With r2SCAN on HSE06 geometries, we obtain for the N_Ga defect in wurtzite GaN (charge -1, spin 1/2, about Cs symmetry, nucleus: Ga with 4 N at 1.85 to 1.97 Å, 3.65 Å from the atom with the most spin, mean of 2 alike) (remark: the isotropic part lacks core polarization; in a test radical the isotropic part was over 25% off the all-electron value) an A_iso(⁶⁹Ga) of -12.5 MHz and an axial hyperfine coupling constant b of ⁶⁹Ga (with A∥ = a + 2b) of -0.43 MHz.